First-principles data

bare W(110), surface W atom (bonded to 10 W, and to Cl of the adsorbate; level with the adsorbate-free surface's top heavy atom; one of 5 alike) beside the adsorbed product of the step MoO2Cl* → MoO2* + Cl* (earlier: MoO2Cl2 dissociates at its bond to Cl), coverage 0.88 per nm² by RPBE ΔSCF on r²SCAN+rVV10 geometries (remark: its lab check passed, but had no case like this; the product may have lower forms) -> W 4f7/2 binding energy (referenced to the Fermi level, calibrated to one measured line) 31.16 eV, tungsten 4f7/2 core-electron binding energy shift (ΔCEBE) from the same level in the substrate -0.24 eV